Formula, System, Theory, Remark, Result
amorphous gallium-zinc oxide (1:2 Ga:Zn), "O atom (bonded to 2 Ga and 1 Zn at 1.86 to 1.98 Å), defect-free, quenched sample 4", HSE06 on r²SCAN geometries, such values missed their lab check; a learned potential made the glass, ¹⁷O NMR quadrupolar coupling parameter C_Q 4.60 MHz
a-InGaZnO (In:Ga:Zn = 3:2:1), "O atom (bonded to 3 In and 1 Ga; 3.55 Å from the defect) at interstitial H (charge -1; as a hydroxyl; nearest metals In at 2.6 Å, Zn at 2.6 Å, In at 2.7 Å, Ga at 2.8 Å and Ga at 3.0 Å)", DFT-r2SCAN, "not checked against measurements; a learned potential made the glass; it may ionize in a larger cell; metals trap two of the electrons, and in HSE06 such forms are almost never as stable as charge +1; without the cell's charged background, about 0.2 eV higher per unit of positive charge; with the core hole its sign may differ", O 1s XPS binding energy shift (initial-state approximation) referenced to the mean of all O sites in the defect-free film 0.21 eV; initial-state chemical shift of the O 1s XPS binding energy from the same atom's defect-free value 0.03 eV
amorphous gallium-zinc oxide (2:1 Ga:Zn), "Zn atom (with a share of the trapped electrons; neighbours O at 1.95, 1.98 and 2.03 Å; nearest metal Zn at 2.45 Å; 2.58 Å from the defect) at interstitial H (charge -1; as a hydroxyl; nearest metals Zn at 2.3 Å, Ga at 2.4 Å, Ga at 2.5 Å, Zn at 2.6 Å and Ga at 3.3 Å)", LAK ΔSCF on r²SCAN geometries, "not checked against measurements; a learned potential made the glass; it may ionize in a larger cell; metals trap two of the electrons; without the cell's charged background, about 0.2 eV higher per unit of positive charge", Zn 2p binding energy relative to the average for zinc in the defect-free film -0.99 eV
otherwise uncovered (110) surface of GaAs, "reaction H* + H* → H2(g) (recombinative desorption) at two bonded surface atoms (Ga-H and Sb-H), 1.35 nm² cell", r²SCAN+rVV10, -, transition-state interatomic distance of the H–H bond made in the reaction 1.22 Å; d(Ga–H) at the TS (bond cleaved) 1.66 Å; d(Sb–H) at the TS (bond cleaved) 2.02 Å; lower bound on the TS imaginary frequency 1076 cm-1